{"formula": "NbVMoO8", "sg": "Cm, #8", "xc": "DFT (r2SCAN)", "volume [Å³ per atom]": 14}
{"formula": "Fe5Al2", "sg": "R-3m", "xc": "DFT (PBEsol)", "energy of formation [eV per atom]": -0.2}
{"formula": "MnCoZn4", "sg": "P4/mmm, #123", "xc": "hybrid DFT (HSE06)", "density of states within about 0.2 eV of the Fermi level [states/eV per atom]": 0.259, "spin polarisation near the Fermi level [%]": -22.48}
{"formula": "Ba2P", "sg": "I41/amd, #141", "xc": "r2SCAN+SOC", "volume [Å³ per atom]": 49}
{"formula": "ZrPdAuAl", "sg": "Imm2, #44", "xc": "hybrid DFT (HSE06)", "density of states within about 0.4 eV of the Fermi level [states/eV per atom]": 0.358}
{"formula": "Ba2AgCuAl6", "sg": "R-3m, #166", "xc": "HISS", "density of states within about 0.2 eV of the Fermi level [states/eV per atom]": 0.280}
{"formula": "RbInI2", "sg": "C2/c, #15", "xc": "DFT (LDA)", "remark": "doubtful", "hole mass (harmonic mean over directions) [m_e]": 0.364, "highest zone-centre vibration of the computed cell [cm⁻¹]": 110.6}
{"formula": "Ti2AgAl3", "sg": "Cmmm, #65", "xc": "hybrid DFT (HSE06)", "volume [Å³ per atom]": 16}
{"formula": "Au2CrO2", "sg": "P-3m1", "xc": "MACE-MPA-0 (machine-learned potential)", "volume [Å³ per atom]": 14}
{"formula": "In3PAsSb", "sg": "P3m1, #156", "xc": "DFT (PBEsol)", "bulk modulus [GPa]": 53}
{"formula": "In4Si3GeO14", "sg": "Pm", "xc": "DFT (r2SCAN)", "density [g/cm³]": 5.291, "mean distance to the nearest neighbour [Å]": 1.732, "lattice constant a [Å]": 4.982, "lattice constant b [Å]": 7.705, "lattice constant c [Å]": 7.302, "β of the conventional cell [°]": 109.8}
{"formula": "Ti3MoCuNi", "sg": "I4/mmm", "xc": "DFT (r2SCAN)", "remark": "without LO-TO splitting", "top optical phonon [cm⁻¹]": 291}